First-principles data

* Ba2Ni5Sn4 [C2/m]: r2SCAN free-carrier plasma frequency 3.06 eV, rms Fermi velocity ⟨v_F²⟩^(1/2) 3.67 ×10⁵ m/s, ρ0 × λ 20.9 ×10⁻¹⁶ Ω m², ħω_p,min 2.00 eV, max. plasma freq. 4.05 eV, ρ0λ along the best axis 12.9 ×10⁻¹⁶ Ω m²
* AuSn4Sb2 [C2/m]: r²SCAN+rVV10 free-carrier plasma frequency 4.98 eV, rms Fermi velocity ⟨v_F²⟩^(1/2) 9.08 ×10⁵ m/s, ρ0 × λ 19.4 ×10⁻¹⁶ Ω m², ħω_p,min 3.31 eV, max. plasma freq. 5.78 eV, ρ0λ along the best axis 15.3 ×10⁻¹⁶ Ω m²
* Sr8Zn2In [C2/m]: r2SCAN free-carrier plasma frequency 1.85 eV, rms Fermi velocity ⟨v_F²⟩^(1/2) 3.16 ×10⁵ m/s, ρ0 × λ 48.6 ×10⁻¹⁶ Ω m², ħω_p,min 1.75 eV, max. plasma freq. 1.98 eV, ρ0λ along the best axis 42.7 ×10⁻¹⁶ Ω m²
* La2AuAl3 [Fmmm]: r2SCAN free-carrier plasma frequency 2.82 eV, rms Fermi velocity ⟨v_F²⟩^(1/2) 3.28 ×10⁵ m/s, ρ0 × λ 21.6 ×10⁻¹⁶ Ω m², ħω_p,min 2.28 eV, max. plasma freq. 3.39 eV, ρ0λ along the best axis 14.5 ×10⁻¹⁶ Ω m²
* LaS [P6_3/mmc]: r²SCAN+rVV10 free-carrier plasma frequency 1.40 eV, rms Fermi velocity ⟨v_F²⟩^(1/2) 3.35 ×10⁵ m/s, ρ0 × λ 92.4 ×10⁻¹⁶ Ω m², ħω_p,min 1.36 eV, max. plasma freq. 1.48 eV, ρ0λ along the best axis 78.0 ×10⁻¹⁶ Ω m²
* BaMg3Rh [Pm-3m]: r2SCAN free-carrier plasma frequency 4.15 eV, rms Fermi velocity ⟨v_F²⟩^(1/2) 5.63 ×10⁵ m/s, ρ0 × λ 17.6 ×10⁻¹⁶ Ω m²
* Y4SnSb2 [I-42d]: r²SCAN+rVV10 free-carrier plasma frequency 1.77 eV, rms Fermi velocity ⟨v_F²⟩^(1/2) 2.69 ×10⁵ m/s, ρ0 × λ 45.4 ×10⁻¹⁶ Ω m², ħω_p,min 1.75 eV, max. plasma freq. 1.81 eV, ρ0λ along the best axis 43.5 ×10⁻¹⁶ Ω m²
* NiPtAu [I4mm]: r2SCAN free-carrier plasma frequency 4.23 eV, rms Fermi velocity ⟨v_F²⟩^(1/2) 3.60 ×10⁵ m/s, ρ0 × λ 12.1 ×10⁻¹⁶ Ω m², ħω_p,min 3.45 eV, max. plasma freq. 4.57 eV, ρ0λ along the best axis 10.0 ×10⁻¹⁶ Ω m²